| compound | case | functional | remark | gallium-71 quadrupolar coupling C_Q [MHz] | EFG asymmetry parameter η |
|---|---|---|---|---|---|
| InGaZnO4 (amorphous) | Ga atom (neighbours O at 1.80, 1.85 and 1.90 Å; H at 1.60 Å; nearest metal In at 2.95 Å; 1.6 Å from the defect) at an O vacancy holding one H (charge -1; as H on metal; the missing O was bonded to 2 In and 1 Ga; nearest metals Ga at 2.1 Å, Ga at 2.3 Å, In at 2.6 Å, In at 2.8 Å and In at 3.5 Å) | r2SCAN | such values missed their lab check; a learned potential made the glass; it may ionize in a larger cell; metals trap two of the electrons, and in HSE06 such forms are almost never as stable as charge +1 | 21.8 | 0.82 |